Calculations on 1/3[-1100](0001) slip in silicon carbide (SiC) in P6_3mc, #186 (4H polytype, in the glide set, under 3% tensile strain along the plane's normal, counting the work against that constant stress) with r2SCAN meta-GGA yield a magnitude of the slip displacement vector of 1.777 Å.